{"formula": "bare TiO₂-terminated tetragonal SrTiO₃(001)", "case": "etch step *TiF2 + HF(g) → *TiF2-F + H (on 1 O) (HF splitting its H-F bond; once the site has reacted with 2 HF), 1.21 nm² surface cell", "xc": "r2SCAN+rVV10", "remark": "not checked against measurements; the reference surface relaxed to a lower form", "energy of adsorption before the reaction step (negative if bound) [eV]": -0.53}
{"formula": "CH₃C(O)CHCCH/IrAl(110) with mixed Al/Ir termination", "xc": "rev-vdW-DF2", "minimum bond length from adsorbed-species carbon to surface iridium [Å]": 2.09, "minimum bond length from adsorbed-species carbon to surface aluminum [Å]": 2.27, "minimum bond length from adsorbed-species oxygen to surface aluminum [Å]": 1.96, "minimum bond length from adsorbed-species oxygen to surface iridium [Å]": 2.19, "r_max(C–C), adsorbate-internal bonds [Å]": 1.49, "carbon–oxygen bond length in the adsorbate [Å]": 1.37}
{"formula": "bare Ir(111) surface", "case": "C atom (in C2H6NSi; bonded to 3 H and N; one of 2 alike) of reacted SiH3(NMe2) (split into C2H6NSi (on Ir) and 3 × H (on Ir)), areal coverage of 0.98 per square nanometer", "xc": "r2SCAN+rVV10", "remark": "other products may be lower", "minimum C–H bond length [Å]": 1.09, "maximum C–H bond length [Å]": 1.10, "d_C-N [Å]": 1.45, "vertical offset Δz from the highest non-H atom of the pre-adsorption surface [Å]": 4.2}
{"formula": "a-HfO₂ with a surface OH coverage of 6.7 per nm²", "case": "reaction O-H* + Hf(NMe2)4 → O-Hf(NMe2)3* + HNMe2 (Hf(NMe2)4 = tetrakis(dimethylamido)hafnium) at a full inhibitor layer of pivalic acid (bound by tBuCOOH + OH* → C5H9O2* + H2O; 3.3 per nm²), less one molecule per cell,, 10 Pa gas pressure, 1.19 nm² cell", "xc": "transition-state theory on rev-vdW-DF2//r2SCAN+rVV10", "remark": "not checked against measurements; one patch of a glass that a learned potential made; with estimated vibrations", "activation energy for reaction out of the adsorbed state from the Arrhenius equation at 250 °C [eV]": 1.01, "base-10 logarithm of the unimolecular rate constant from the adsorbed state in s⁻¹ at 250 °C": -1.9, "log10 of the rate constant of the reverse reaction in s⁻¹ at 250 °C": 10.3, "log10 γ (γ = reaction probability per collision) at 250 °C": -14.1}
{"formula": "a-InGaZnO₄ (cooling rate 3 K/ps)", "case": "O atom (bonded to 3 In and 1 Ga; 2.82 Å from the defect) at an O vacancy (charge 0; the missing O was bonded to 3 In and 1 Zn; nearest metals Zn at 1.7 Å, In at 1.8 Å, In at 2.6 Å, In at 3.1 Å and In at 3.3 Å)", "xc": "HSE06 on r2SCAN geometries", "remark": "such values missed their lab check; a learned potential made the glass", "C_Q(¹⁷O) [MHz]": -3.79}
{"formula": "alpha-Al₂O₃", "sg": "R3̄c", "case": "C interstitial defect (Cᵢ), charge +1, spin 1/2, about C1 symmetry, nucleus: Al with 6 O at 1.82 to 2.11 Å, 2.77 Å from the atom with the most spin", "xc": "HSE06", "remark": "this charge is never the stable one; the isotropic part lacks core polarization", "²⁷Al isotropic hyperfine coupling constant [MHz]": 28.8, "axial part b of the aluminum-27 hyperfine interaction (A∥ = A_iso + 2b) [MHz]": 1.85}
{"formula": "In–As bond cleavage in InCl₂(H₂O)-AsH₂ (a cluster model of InAs) by HCl in aqueous solution", "case": "with 3 extra waters treated explicitly, 1 mol L⁻¹ preassembled etchant, metal first coordinates the incoming group", "xc": "LC-ωPBE-D3(BJ)/SMD//B3LYP-D4", "remark": "this method missed its lab check; includes the metal's uptake of water; the metal may hold too few waters", "reactant-complex free energy at 25 °C, referenced to the free reactants [kJ mol⁻¹]": 11.7, "G(TS1) − G(separated reactants) for In–Cl formation at 25 °C [kJ mol⁻¹]": 27.7, "free-energy difference at 25 °C (first intermediate, with the bond intact and a non-water entering group attached to the metal, minus separated reactants) [kJ mol⁻¹]": -18.8, "G_rel of the 2nd TS (H transfer, 25 °C, reference: reactants at infinite separation) [kJ mol⁻¹]": 18.6, "free energy of intermediate 2, with the bond unbroken and a new non-aqua ligand on the metal centre, relative to the isolated reactants at 25 °C [kJ mol⁻¹]": -25.6, "free energy of the product complex with respect to the isolated reactants at 25 °C [kJ mol⁻¹]": -8.9}
{"formula": "hexafluoroacetylacetone (enol) adsorbed on β-Si3N4(0001) with 6.0 F and 6.0 NH per nm²", "case": "coverage 0.67 per nm², intact", "xc": "r2SCAN+rVV10", "shortest hydrogen bond donated by surface N-H groups, H···O distance [Å]": 2.24, "largest C-F bond length change upon adsorption [Å]": 0.027}
{"formula": "reaction Al(CH3CH(CH2)CH3)2(Me-amd)* → Al(CH3CH(CH2)CH3)(Me-amd)* + CH3CH(CH2)CH3* on Al-terminated θ-CuAl2(001)", "case": "Me-amd: N,N'-dimethylacetamidinate", "xc": "r2SCAN+rVV10//rev-vdW-DF2", "remark": "the same calculation in rev-vdW-DF2 missed its lab check", "activation energy from the adsorbed reactant [eV]": 0.69, "transition-state level on the energy profile, with the gas-phase reactant as zero [eV]": -1.42}
{"formula": "RuAl", "sg": "Pm3̄m", "case": "Sn at the Al position (Sn_Al)", "xc": "RPBE", "remark": "not checked against measurements", "formation energy relative to the most stable Sn site in the extreme Ru-rich limit, where a native defect has zero formation energy [eV]": 0.00, "formation energy relative to the most stable Sn site in the extreme Al-rich limit, where a native defect has zero formation energy [eV]": 0.22, "relative formation energy of Sn (most stable site = 0) at chemical potentials midway between the two limits [eV]": 0.00}
{"formula": "CO on α-cristobalite SiO₂ (101) with 4.9 CH₃ groups bonded to Si per square nanometre", "case": "not dissociated, surface concentration 0.61E14 cm-2", "xc": "r2SCAN+rVV10", "remark": "not checked against measurements; at best metastable, as a reacted form is lower in r2SCAN+rVV10", "adsorption energy E_ads (negative = exothermic) [eV]": -0.12}
{"formula": "Mo/N-terminated β-Mo₂N(001) with adsorbed Mo(NH)Cl₅", "xc": "r2SCAN+rVV10//rev-vdW-DF2", "remark": "the same calculation in rev-vdW-DF2 missed its lab check; may include the slab's own magnetism; some starts fell apart, so it may be short-lived", "formation energy ΔEf with respect to solid molybdenum and gaseous HCl, NH₃ and H₂ [eV]": -6.20}